{"compound": "(111) surface of SrF₂", "system": "reaction Sr* + 2 F* + 2 PMe3(g) → Sr vacancy + SrF2(PMe3)2(g) at a top Sr atom (originally bonded to 7 F), surface unit cell of 1.29 nm²", "method": "RPBE//r2SCAN+rVV10", "remark": "not checked against measurements", "ΔE_overall per atom removed [eV]": 4.08}